First-principles data

L21 Ni2ZnGe ((001)-oriented single crystal, current direction [110], completely diffuse boundary scattering at the surfaces) was studied in r²SCAN + a Boltzmann size-effect model (remark: not checked against measurements; its bulk resistivity comes from a calculation that missed its lab check), where its thin-film resistivity at 295 K (5 nm thick) equals 24.8 μΩ cm, its thin-film resistivity at 295 K (10 nm thick) equals 19.6 μΩ cm and its thin-film resistivity at 295 K (20 nm thick) equals 16.8 μΩ cm.

N replacing O paired with a Mg vacancy in B1 MgO (charge -2, spin 1/2, about C4v symmetry, nucleus: Mg with 5 O at 2.05 to 2.18 Å and 1 N at 2.09 Å, 2.09 Å from the atom with the most spin, mean of 4 alike) was studied in DD-PBE0 on HSE06 geometries, where its quadrupole coupling eQVzz/h of ²⁵Mg equals -6.17 MHz and its net spin on the atom (in its Voronoi cell) equals -0.001 electrons.

Lu- and Nb-codoped o-HfO2 (Pca2₁), Lu at 3.12% and Nb at 3.12% of the cation sublattice (no applied stress, random alloy modelled by one Hf30LuNbO64 SQS, single-domain, axis convention: 1 the longest axis, 3 parallel to P on the fluorite-referenced branch) was studied in PBEsol (remark: not checked against measurements), where its piezoelectric constant d33 equals -1.9 pm/V, its piezoelectric constant d31 equals -2.9 pm/V, its piezoelectric constant d32 equals -1.9 pm/V, its piezoelectric constant d15 equals -2.6 pm/V, its piezoelectric constant d24 equals 7.9 pm/V and its piezoelectric constant d33,f of a clamped film (along c) equals -3.46 pm/V.

rutile-type TiO2 with 2 substitutional Ga on the Ti sublattice and 1 vacancy on the O sublattice per 8-formula-unit cell (lowest-energy arrangement considered, +2% biaxial epitaxial strain, (110) film, SG P1) was studied in HSE06 on r²SCAN+rVV10 geometries (remark: not checked against measurements; for one orientation of the dopants), where its theoretical band gap equals 3.74 eV.